Measurements on Fe2V4O13 (phase not stated) find a density of 3.12 g/cm³ (crystalline phase).
Q: What does DFT-r2SCAN give for tetragonal iron tetrapolyvanadate [P4/m]?
A: The mass density is 2.15 g/cm³ and the energy of cohesion is 5.66 eV per atom.

Q: What does DFT-r2SCAN give for monoclinic potassium lutetium tungstate?
A: The mass density is 7.61 g/cm³, the decomposition energy ΔE<sub>d</sub> (compound minus competing phases) is -43 meV per atom and the energy of cohesion is 6.39 eV per atom.